| compound | symmetry | system | theory | result |
|---|---|---|---|---|
| hexagonal Cu3 Mg2 P1 | P63/mmc | point defect C_P, 1-in-6 replacement | MACE-MPA-0 (machine-learned potential) | substitutional energy 3.6 eV |
| tetragonal Ta2 W3 | P4/mmm | point defect Ti_W (site 3 of 4), 1-in-24 replacement | DFT-r2SCAN | mean density of states in a window of roughly ±0.4 eV centred on EF 0.650 states/eV per atom |
| hexagonal Mo1 N3 Ta2 | P-62m | (10-10) facet, 13.4 Å slab | DFT-r2SCAN | computed energy gap 0.0 eV |
| monoclinic Pt1 S8 Sn2 V1 | Cm | atomically thin sheet, 2-layer | r²SCAN+D3(BJ) | mean NN distance 2.431 Å; distance between the outermost atomic planes 8.956 Å; mean layer spacing 5.791 Å |